Simulation summary

Formula	System	Method	Remark	Result
2H-WSe2 (P63/mmc) with Cl on 6.25% of the Se sites (2.0×10²¹ cm⁻³)	bulk layered crystal, periodic array of neutral dopants, at the undoped r2SCAN+rVV10 lattice, no spin-orbit coupling	HSE06 on r2SCAN+rVV10 geometries	this method missed its lab check	electron optical mass (pristine host, rigid-band model, same carrier concentration) 0.582 m_e; bare plasma energy for the same number of electrons in the rigid bands of the undoped host 2.18 eV
AlP (F-43m) with 6.25% of the Al atoms replaced by Sn (1.5×10²¹ cm⁻³)	neutral dopants arranged periodically, fixed undoped r2SCAN cell, without spin-orbit interaction	HSE06 on r2SCAN geometries	this method missed its lab check	electron optical mass (pristine host, rigid-band model, same carrier concentration) 0.444 m_e; bare plasma energy for the same number of electrons in the rigid bands of the undoped host 2.17 eV
InAlP2 (P-4m2) with 3.12% of the P sites occupied by S (6.8×10²⁰ cm⁻³)	ordered alloy supercell, periodic charge-neutral doping, pristine r2SCAN lattice constants, SOC not included	LAK on r2SCAN geometries	the same calculation in HSE06 missed its lab check; the sampled k-points may miss some valleys	optical effective mass of the undoped host with the same number of electrons added in a jellium background 0.463 m_e; unscreened plasma frequency of the undoped host with the same number of electrons in a jellium background 1.42 eV
InAlP2 (P-4m2) doped with magnesium to 6.8×10²⁰ cm⁻³ (6.25% of the indium sites)	ordered alloy supercell, periodic charge-neutral doping, pristine r2SCAN lattice constants, SOC not included	LAK on r2SCAN geometries	the same calculation in HSE06 missed its lab check	optical effective mass of the undoped host at the same hole concentration in the rigid-band approximation 0.700 m_e; unscreened plasma frequency ħω_p (rigid-band model of the undoped host, same hole density) 1.16 eV
GaP (F-43m) with 6.25% of the Ga atoms replaced by Sn (1.5×10²¹ cm⁻³)	neutral dopants arranged periodically, fixed undoped r2SCAN cell, without spin-orbit interaction	r2SCAN	the same calculation in HSE06 missed its lab check	electron optical mass (pristine host, rigid-band model, same carrier concentration) 0.402 m_e; bare plasma energy for the same number of electrons in the rigid bands of the undoped host 2.30 eV
InAlP2 (P-4m2) with Mg on 3.12% of the In sites (3.4×10²⁰ cm⁻³)	ordered alloy, periodic array of neutral dopants, at the undoped r2SCAN lattice, no spin-orbit coupling	LAK on r2SCAN geometries	the same calculation in HSE06 missed its lab check	optical effective mass of the undoped host at the same hole concentration in the rigid-band approximation 0.636 m_e; unscreened plasma frequency ħω_p (rigid-band model of the undoped host, same hole density) 0.859 eV
BP (space group F-43m) doped with 6.7×10²⁰ cm⁻³ Ge occupying 1.56% of the B sublattice	neutral dopants arranged periodically, fixed undoped r2SCAN cell, without spin-orbit interaction	r2SCAN	the same calculation in HSE06 missed its lab check	electron optical mass (pristine host, rigid-band model, same carrier concentration) 0.376 m_e; bare plasma energy for the same number of electrons in the rigid bands of the undoped host 1.57 eV
GaP (space group F-43m) doped with 7.7×10²⁰ cm⁻³ S occupying 3.12% of the P sublattice	neutral dopants arranged periodically, fixed undoped r2SCAN cell, without spin-orbit interaction	r2SCAN	the same calculation in HSE06 missed its lab check; the sampled k-points may miss some valleys	optical effective mass of the undoped host with the same number of electrons added in a jellium background 0.419 m_e; unscreened plasma frequency of the undoped host with the same number of electrons in a jellium background 1.59 eV
BAs (F-43m) with 6.25% of the B atoms replaced by Mg (2.3×10²¹ cm⁻³)	neutral dopants arranged periodically, fixed undoped r2SCAN cell, without spin-orbit interaction	LAK on r2SCAN geometries	the same calculation in HSE06 missed its lab check	optical effective mass of the undoped host at the same hole concentration in the rigid-band approximation 0.388 m_e; unscreened plasma frequency ħω_p (rigid-band model of the undoped host, same hole density) 2.85 eV
Hf-substituted α-Ga2O3 (R-3c) ([Hf] = 1.3×10²¹ cm⁻³, 3.12% of Ga sites)	neutral dopants arranged periodically, fixed undoped r2SCAN cell, without spin-orbit interaction	LAK on r2SCAN geometries	the same calculation in HSE06 missed its lab check	electron optical mass (pristine host, rigid-band model, same carrier concentration) 0.438 m_e; bare plasma energy for the same number of electrons in the rigid bands of the undoped host 2.02 eV
V-substituted 2H-WSe2 (P63/mmc, 12.5% of the W sublattice, 2.0×10²¹ dopants/cm³)	layered bulk, neutral dopants in a periodic supercell, undoped r2SCAN+rVV10 lattice parameters, without SOC	TASK on r2SCAN+rVV10 geometries	the same calculation in HSE06 missed its lab check	optical effective mass of the undoped host at the same hole concentration in the rigid-band approximation 0.867 m_e; unscreened plasma frequency ħω_p (rigid-band model of the undoped host, same hole density) 1.79 eV
AlAs (F-43m) with 6.25% of the As atoms replaced by Se (1.4×10²¹ cm⁻³)	neutral dopants arranged periodically, fixed undoped r2SCAN cell, without spin-orbit interaction	r2SCAN	the same calculation in HSE06 missed its lab check	electron optical mass (pristine host, rigid-band model, same carrier concentration) 0.440 m_e; bare plasma energy for the same number of electrons in the rigid bands of the undoped host 2.07 eV